DFT results

Calculations on an unsupported 5-cation-layer (111) slab cleaved from ferroelectric o-Hf$_{0.5}$Zr$_{0.5}$O$_{2}$ (Pca21) (1×2 slab, polar along c, layer-by-layer Hf/Zr ordering, each 91 Å² cell carrying 3 added F⁻ on its positive face and 3 F in place of O on its negative face) with one-shot HSE06 on r²SCAN+rVV10 orbitals and geometries (remark: not checked against measurements) yield an energy of the crystal that it was cut from relative to the bulk monoclinic (P21/c) phase of 66.1 meV per cation and a change in ionisation energy from the bare film (from the bulk band edge, mean of both faces) of -0.38 eV. Calculations on an isolated HfO$_{2}$(011) slab of 5 cation layers cleaved from the bulk polar orthorhombic Pmn21 phase (indexed to lattice parameters 3.4, 5.1 and 3.8 Å, each 43 Å² cell with 1 additional F⁻ on the positive surface and an equal number of F on O sites of the negative surface) with one-shot HSE06 on r²SCAN+rVV10 orbitals and geometries (remark: not checked against measurements) yield an energy of the crystal that it was cut from relative to the bulk monoclinic (P21/c) phase of 136.2 meV per cation. With PBEsol on r²SCAN+rVV10 geometries, we obtain for an unsupported 8-cation-layer (101) slab cleaved from ferroelectric o-ZrO$_{2}$ (Pca21) (polar axis: c, cell: 1x2 (74 Å²), positive face: F⁻ added, negative face: F replaces O, 1 of each per cell) (remark: not checked against measurements) an energy of the crystal that it was cut from relative to the bulk monoclinic (P21/c) phase of 52.3 meV per cation and a vacuum level at the polarization's positive face minus that at its negative face of -0.12 eV.